Calculated properties

Within DFT (PBE), ordered Si₀.₅Ge₂.₅N₄ (space group R-3m) is found to have an effective mass of electrons of 0.32 m_0.
Mg2SiGeO6 (space group R3) was studied in DFT-LDA, where its effective mass of electrons equals 0.43 m_0.
A sheet of HfSn2S6 (space group C2/m) (1 layer) was studied in r2SCAN meta-GGA, where its effective mass of electrons equals 0.62 m_0.
A two-dimensional (2D) nanosheet of ordered ZrSe₀.₅S₁.₅ was studied in DFT (PBE), where its effective mass of electrons equals 0.39 m_0.
Within vdW-DF-cx, ordered Mg₀.₂₅Zn₀.₇₅F₂ (space group Immm) is found to have an effective mass of electrons of 0.47 m_0.
Al₂Ga₆Te₃Se₃S₂ (space group Pm) was studied in PBE+D4, where its effective mass of electrons equals 0.16 m_0.
A two-dimensional (2D) nanosheet of BiSbSe₃ was studied in LAK, where its effective mass of electrons equals 0.15 m_0.
ordered Sn₀.₂₅Si₀.₇₅O₂ (space group Immm) was studied in r2SCAN meta-GGA, where its effective mass of electrons equals 0.36 m_0.
Within DFT (PBE), Ag3SbSe3 (space group R3c) is found to have an effective mass of electrons of 0.41 m_0.
Sc₃AlGa₄S₁₂ (space group R3) was studied in DFT (PBE), where its effective mass of electrons equals 0.27 m_0.
Within DFT (PBE), Mg₅CdTe₅Se (space group P31m) is found to have an effective mass of electrons of 0.16 m_0.
cesium tin(IV) chloride (space group I4/mmm) was studied in PBE+D3, where its effective mass of electrons equals 0.56 m_0.
Within LAK, Ag₃BiSe₃ (space group R3c) is found to have an effective mass of electrons of 0.48 m_0.
A sheet of 2H-WTe2 (space group P63/mmc) (2 layers) was studied in DFT-LDA, where its effective mass of electrons equals 0.44 m_0.
Within r2SCAN meta-GGA, a two-dimensional (2D) nanosheet of HfSSe (space group P3m1) (3L) is found to have an effective mass of electrons of 0.41 m_0.
Within DFT-LDA, a two-dimensional (2D) nanosheet of PtPdSe₂S₂ (space group Pc) (2L) is found to have an effective mass of electrons of 0.58 m_0.